[PET-OMat-S (machine-learned potential)] ordered CsBa1.5Sr1.5 in R3m, +2% uniaxial deformation along [0001]: strain energy per atom = 1.343 meV atom⁻¹, longitudinal stress in uniaxial tension (+) or compression (−) = 0.311 GPa
[r²SCAN] ordered Zr0.25Ti0.75Si0.5Ge0.5 in Pm, at 12 GPa: length of lattice vector a = 5.029 Å, lattice parameter b = 3.604 Å, c lattice constant = 7.056 Å, crystal density = 6.041 g/cm³, average distance from each atom to its closest neighbor = 2.489 Å, smallest first-neighbour distance of silicon = 2.348 Å